DFT results

## HfZr3S6Se2 (Cm)
r2SCAN0 results
computed max. energy gap near EF: 2.038 eV
computed HOMO-LUMO gap: 2.038 eV